Crystal & Space group & Case & Theory & d$_{NN}$(Ru–N) at q = +2 [Å] & off-center displacement of Ru (charge state +2) [Å] & d$_{NN}$(Ru–N) at q = +1 [Å] & off-center displacement of Ru (charge state +1) [Å] & d$_{NN}$(Ru–N) at q = 0 [Å] & off-center displacement of Ru (charge state 0) [Å] \\
\hline
silicon carbodiimide nitride (Si$_{2}$CN$_{4}$) & Aea2 & Ru$_\text{C}$ center & HSE06 & 1.67 & 1.12 & 1.67 & 1.02 & 1.72 & 1.15 \\